- defect complex of an oxygen vacancy and an added hydrogen atom near the a-Al2O3/a-In3GaZn2O8 heterointerface, 1.3 Å into the amorphous In3GaZn2O8 from interface 1: DFT (r2SCAN) (remark: one site in one model; a nearby site is lower; a lower state of another sort isn't counted; a lower structure may be missing; the passivant doesn't stay bonded at the defect; includes a wider rearrangement of the stack; not checked against measurements) E_b (positive if bound) vs. interstitial H 5.3 Å into amorphous In3GaZn2O8, E_F at the valence band maximum of amorphous In3GaZn2O8 -0.07 eV, E_B, positive when bound, relative to interstitial H 5.3 Å deep in amorphous In3GaZn2O8, E_F at the centre of the amorphous In3GaZn2O8 gap -0.07 eV, binding energy (positive if bound) relative to interstitial H 5.3 Å into the amorphous In3GaZn2O8, Fermi level at the CBM of amorphous In3GaZn2O8 -0.07 eV